Q: What does PBE give for tetragonal LiFeO2 (#115)?
A: The net moment is 0.0 μB/atom.

Task: estimate the r2SCAN result for monoclinic Na2SiO3 (#12).
Answer: net moment 0.0 μB/atom